First-principles data

Formula & Space group & Case & Method & Remark & Result \\
\hline
hydroxylated α-cristobalite SiO$_{2}$(101) (single silanols, 4.9 OH/nm²) & - & C atom (bonded to 3 H and C; one of 2 alike) of intact adsorbed AlMe2(OiPr), surface coverage 0.61 nm⁻² & r²SCAN ΔSCF on r²SCAN+rVV10 geometries & not checked against measurements & core-level C 1s binding-energy shift (relative to C bonded to 3 H and C in gaseous AlMe2(OiPr)) -0.25 eV; initial-state part of the C 1s shift (relative to C bonded to 3 H and C in gaseous AlMe2(OiPr)) 0.31 eV; final-state (screening) part of the C 1s shift (relative to C bonded to 3 H and C in gaseous AlMe2(OiPr)) -0.56 eV \\
gaseous ZnCl(NiPr2)⁺ & - & doublet, cation of: chloro(diisopropylamido)zinc & ωB97X-D3(BJ) & - & zero-point energy 5.338 eV \\
scission of surface-bound CCHCHCHCCHC into surface-bound CCHCHCHC and CHC on Ir(111) & - & - & rev-vdW-DF2 & - & C-C distance in the transition state (breaking bond) 2.10 Å; magnitude of the transition state's imaginary frequency (rigid slab) 473 cm-1; net Bader charge on the adsorbate in the transition state -0.93 e; zero-point correction to the forward barrier -0.13 eV \\
reaction Ru(dmbd)(CO)3* → Ru(CH3C(CH)C(CH2)CH3)(CO)3* + H* on Ru(10-15) & - & dmbd: 2,3-dimethylbutadiene & rev-vdW-DF2 & it probably has a faster way to split & C-H distance in the transition state (breaking bond) 1.59 Å; magnitude of the transition state's imaginary frequency (rigid slab) 846 cm-1; net Bader charge on the adsorbate in the transition state -1.53 e; zero-point correction to the forward barrier -0.20 eV \\
the gas-phase abstraction SiBr4 + H → SiBr3 + HBr & - & - & ωB97X-D3(BJ) & - & activation entropy at 298 K and 1 bar (from separated reactants, doublet path) -75.2 J/(mol K); zero-point contribution to the activation enthalpy (from separated reactants, doublet path) 2.8 kJ/mol \\
a Ge vacancy near the interface of pseudomorphic Si0.5Ge0.5 on Si(001) & - & 3.5 Å into the Si0.5Ge0.5 from interface 1, at a site bonded to 2 Ge + 2 Si & HISS & one site in one model; a nearby site is lower; a lower state of another sort isn't counted; the same calculation in HSE06 missed its lab check & effective correlation energy U (charge -1) 0.19 eV \\
baddeleyite-type HfO$_{2}$ & - & sulfur on the oxygen site, O site with 3 Hf ligands, mean bond length 2.08 Å, net spin moment 0 μB when the charge is 0 and 1 μB when it is -1 & HSE06 & such values missed their lab check & relaxation energy (charge 0, from the geometry of charge -1) 0.87 eV; Huang Rhys factor (charge 0, from the geometry of charge -1) 22; effective phonon energy (charge 0, along the 0/-1 configuration coordinate) 31 meV; effective phonon energy (charge -1, along the 0/-1 configuration coordinate) 27 meV \\
wurtzite Zn$_{0.67}$Mg$_{0.33}$O doped with Sc (4.17% of cation sites), charge-compensated by cation vacancies (2.08% of cation sites) & - & unstressed single-domain crystal, disorder represented by a single Zn$_{29}$Mg$_{16}$Sc$_{2}$O$_{48}$ quasirandom cell & r²SCAN+rVV10 & not checked against measurements; functionals disagree widely & piezoelectric constant e33 1.89 C/m² \\
hydrogen-terminated silicon (100)-(2×1) with one hydrogen atom at each end of every dimer & - & band of the scissor of CH2 bonded to two C (mixed with the antisymmetric deformation of CH3 bonded to O; one mode per cell) at the reacting site after the step Si-H* + Si(nPr)(OMe)3 → Si-Si(nPr)(OMe)2* + MeOH, supercell cross-section 1.2 nm² & r²SCAN+rVV10 & the product may have lower forms & harmonic wavenumber 1464 cm-1 \\
the reaction CH3CHCH2* → CH3CCH2* + H* on Cu(111) & - & - & RPBE//rev-vdW-DF2 & - & energy of the transition state relative to the gas-phase reactant 1.81 eV \\
4H-SiC & P6$_{3}$mc & tantalum interstitial & DD-RSH-CAM & a lower state may be missing; spin-orbit coupling matters here, and is left out; less sure for a partly filled d or f shell; this method missed its lab check & transition level above valence band (+4/+3) 0.40 eV; transition level below conduction band (+4/+3) 2.94 eV; transition level above valence band (+3/+2) 1.22 eV; transition level below conduction band (+3/+2) 2.12 eV; transition level above valence band (+2/+1) 1.78 eV; transition level below conduction band (+2/+1) 1.56 eV \\
wurtzite AlN & P63mc & B on Al's site, charge +1, spin 1/2, about Cs symmetry, nucleus: N with 3 Al at 1.88 to 1.90 Å, with the most spin & HSE06 & - & principal ¹⁴N hyperfine value (smallest in size) -12.4 MHz; principal ¹⁴N hyperfine value (middle in size) -12.5 MHz; principal ¹⁴N hyperfine value (largest in size) 98.3 MHz; core-polarization part of the isotropic ¹⁴N hyperfine coupling -36.5 MHz \\
the gas-phase dissociation MoF5(SMe)⁺ → MoF4(SMe) + F⁺ & - & - & ωB97M-V//ωB97X-D3(BJ) & not checked against measurements & dissociation energy at 0 K 10.81 eV \\
amorphous InGaZnO$_{4}$ with an amorphous Al$_{2}$O$_{3}$ overlayer & - & O atom (bonded to 1 Ga at 1.92 Å, 2 Zn at 1.99 to 2.17 Å and 1 In at 2.29 Å; 2.4 Å from the defect's centre; 5.0 Å into the amorphous InGaZnO4 from the interface) at an O vacancy (charge +2; 6.4 Å into the amorphous InGaZnO4 from the interface) in a stack & r²SCAN ΔSCF on HSE06 geometries & atoms' shifts narrowly missed their lab check; one small model of the interface; includes a wider rearrangement of the stack; atoms move off their sites; the defect has rebonded away from its first site & core-level O 1s binding-energy shift (relative to the mean line inside the amorphous InGaZnO4 without the defect) 0.73 eV \\
monoclinic ZrO$_{2}$, space group P21/c, doped with zinc (3.12% of cation sites) and containing 1.56% compensating oxygen vacancies & - & epitaxial constraint: polar phase (001), biaxial strain -2%, orientation of lowest energy for this phase, 1 SQS, Zr$_{31}$ZnO$_{63}$ & LDA & not checked against measurements & shortest edge of the pseudocubic cell 4.913 Å; middle edge of the pseudocubic cell 5.101 Å; longest edge of the pseudocubic cell 5.325 Å \\
zinc-blende InP & F-43m & interstitial Ti & r²SCAN+rVV10 & this charge state isn't settled & Bader charge of the Ti atom (defect charge +4) 1.56 e \\
a-SiOCN containing 11 at.% H (Si$_{40}$O$_{40}$N$_{18}$C$_{10}$H$_{14}$ cell) & - & one HF molecule, one amorphous cell, at the diffusion path's bottleneck, nearest atom 2.74 Å from its center in the gas-free matrix, minimum penetrant–matrix distance H–O 2.33 Å & r²SCAN+rVV10 & the glass is a bond-switching model; for the intact gas, which may also react with the glass & length of the hop over the barrier 2.3 Å; largest net move of an atom of the glass in the hop over the barrier 0.1 Å; barrier of that single hop from its shallower side (at coarser settings) 0.27 eV; barrier of that single hop from its deeper side (at coarser settings) 0.33 eV \\
Al & Fm$\bar{3}$m & cleavage fracture on a (111) plane decorated with Os_Al substitutional defects, 1 Os per 4 primitive in-plane unit cells (planar density 3.63 × 10¹⁴ cm⁻²), electrically neutral cell, fracture plane between layers initially 2.30 Å apart & r²SCAN+rVV10 on r²SCAN geometries & not checked against measurements & change in the rigid work of separation per Os atom (from the pure crystal's) 0.88 eV; peak traction (in rigid separation, estimated at r2SCAN's peak opening) 18.1 GPa; relative change in the peak traction (from the pure crystal's, estimated at r2SCAN's peak opening) 29.0 % \\
β-Si$_{3}$N$_{4}$(0001) with NH$_{2}$ and NH coverages of 6.0 and 6.0 nm⁻² & - & band of the scissor of NH2 bonded to Si (2 modes per cell) at the reacting site before the step N-H* + SiMe2(NMe2)2 → N-SiMe2(NMe2)* + HNMe2, supercell cross-section 1.5 nm² & rev-vdW-DF2 & not checked against measurements & infrared intensity (per cell, field normal to the surface) 57 km/mol \\
ZnGaInO$_{4}$ & P2/m & sulfur on the oxygen site, ordered cation arrangement, at the O site with 2 Ga and 2 Zn nearest neighbours, mean distance 2.03 Å, net magnetization 0 μB in charge state +2 and 1 μB in charge state +1, metastable structure in charge state +2 & HISS & one charge is never the lowest (negative U); a lower electronic state was found; one vibration describes it poorly; such values missed their lab check & Huang Rhys factor (charge +2, from the geometry of charge +1) 54; effective phonon energy (charge +2, along the +2/+1 configuration coordinate) 41 meV; effective phonon energy (charge +1, along the +2/+1 configuration coordinate) 24 meV \\
clean W(110) compared with amorphous HfO$_{2}$ with an OH density of 6.7 nm⁻² & - & initial uptake of MoO2Cl2 after the inhibitor (dimethylamino)trimethylsilane (100 Pa; a layer with a one-molecule gap in each cell wherever it stays), precursor partial pressure 10 Pa & transition-state theory on optB88-vdW//r²SCAN+rVV10 (no better than guessing on published processes) & r2SCAN+rVV10 missed its lab check on sticking probabilities; first steps on ideal surfaces, not a film's selectivity; one patch of a glass that a learned potential made; this approach missed its lab check on selectivity; uptake on W(110) may be too high & log10 of the uptake rate on W(110) over that on HfO2 (250 °C) 0.0 \\
aqueous [Al(OH)2(H2O)3]⁺ & - & trigonal bipyramidal, singlet & B3LYP-D4/C-PCM with no outer waters & - & O-H bond length of the most positive H 0.972 Å; zero-point energy 267.9 kJ/mol; coordination number of Al 5 \\
α-Al2O3 & R-3c & interstitial C, charge +3, spin 1/2, about C1 symmetry, nucleus: O with 1 C at 1.37 Å and 3 Al at 1.95 to 2.24 Å, 1.37 Å from the atom with the most spin & PBEsol on HSE06 geometries & a lower, rearranged state exists & isotropic ¹⁷O hyperfine coupling a -22.2 MHz; axial ¹⁷O hyperfine coupling b (A∥ = a + 2b) -14.0 MHz; quadrupole coupling eQVzz/h of ¹⁷O -7.34 MHz; net spin on the atom (in its Voronoi cell) 0.077 electrons \\
cluster of 6 Ta atoms on a MoS$_{2}$ monolayer & - & minimum-energy configuration found, non-reacted with the surface & rev-vdW-DF2 & the same calculation in r2SCAN+rVV10 missed its lab check; a much lower form may have been missed; rests on an intact structure that is metastable against reacting with the surface & energy to split into adsorbed clusters of 4 and 2 atoms 5.16 eV \\
wz-AlN:Li,Si with 8.33% Li and 16.7% Si as percentages of all cation sites & - & fully relaxed, single Al$_{36}$Si$_{8}$Li$_{4}$N$_{48}$ SQS & r2SCAN & - & longitudinal sound speed along c at open circuit 11.03 km/s \\
gas-phase reaction SiCl3(OH) → SiCl2(OH) + Cl & - & - & PBE0-D3(BJ) & - & Si-Cl distance to the leaving ligand in the reactant 2.031 Å; total Wiberg-Mayer bond order to the leaving ligand 0.89; relaxed force constant of the bond that breaks 295 N/m; Bader charge on the leaving ligand in the reactant -0.76 e; electronic dissociation energy to unrelaxed fragments 464 kJ/mol \\
gas-phase reaction ReCp(C2H4)(CO)2 → ReCp(CO)2 + C2H4 & - & - & a collision-limit estimate on ωB97M(2)//PBE0-D3(BJ) & not checked against measurements & log10 of an upper bound on the high-pressure rate constant in s⁻¹ (200 °C) -6.7; log10 of an upper bound on the high-pressure rate constant in s⁻¹ (300 °C) -2.3; log10 of an upper bound on the high-pressure rate constant in s⁻¹ (400 °C) 0.7 \\
gas-phase fragmentation of precursor ion [Fe(C$_{2}$H$_{4}$)(CO)$_{4}$]⁻ (a loose complex) to product ion [Fe(C$_{2}$H$_{4}$)(CO)$_{3}$]⁻ by neutral loss of CO & - & - & ωB97M-V//ωB97X-D3(BJ) & not checked against measurements; the double hybrid and the other functionals disagree & dissociation energy at 0 K 0.42 eV \\
bcc Hg & - & crystal structure from r2SCAN & LAK & the lattice has imaginary phonons at 295 K in one or more functionals & product ρλ of resistivity and mean free path (constant mean free path) 28.0 ×10⁻¹⁶ Ω m² \\
an isolated pair of neutral Be and Ca atoms & - & lowest electronic state found, head-on collision, by centre-of-mass energy & scalar-relativistic r²SCAN & not checked against measurements & distance of closest approach (at 1000 eV) 0.2794 Å; distance of closest approach (at 3000 eV) 0.1558 Å \\
In-Ga-Zn oxide (amorphous, 1:3:2 metal atomic ratio) & - & O atom (bonded to 2 Ga and 1 Zn; 3.71 Å from the defect) at interstitial H (charge -1; as H on metal; nearest metals Zn at 1.6 Å, Ga at 1.8 Å, Zn at 2.8 Å, Zn at 2.9 Å and Ga at 2.9 Å) & HSE06 on r²SCAN geometries & such values missed their lab check; a learned potential made the glass; usually not the lowest form at this charge & quadrupole coupling C_Q of ¹⁷O 6.06 MHz \\
elementary step star-C4(ads) → CCC(ads) + C(ads) on Rh(211) & - & star-C4: three bare carbon atoms around a fourth & RPBE//rev-vdW-DF2 & - & activation barrier from the adsorbed reactant 0.45 eV \\